DFT results

We ran r²SCAN on rhombohedral BaLaPSe in No. 160 and found that its isotropic shear modulus μ (Hill approximation) is 32.13 GPa, its Young's modulus (Voigt–Reuss–Hill average) is 80.32 GPa, its elastic constant C11 is 94.82 GPa, its elastic constant C12 is 29.40 GPa, its elastic constant C13 is 36.12 GPa and its elastic constant C33 is 89.12 GPa.